Calculated properties

At the ωB97M-V//ωB97X-D3(BJ) level, the Pt(CH3)2···SiH2Cl2 precursor complex on the gas-phase oxidative-addition pathway to Pt(SiH2Cl)(CH3)2Cl (singlet state) (remark: not checked against measurements) shows an enthalpy minus the summed enthalpies of the isolated reactants, all at 298 K of -94.2 kJ mol⁻¹.

According to r2SCAN+rVV10//rev-vdW-DF2, the step in which adsorbed CH3C(CH)CHC(CH2)CH2 and adsorbed O react to give adsorbed CH3C(C)CHC(CH2)CH2 and adsorbed OH on Ru(10-15) (remark: not checked against measurements) has a reaction energy with each species adsorbed separately of -0.36 eV.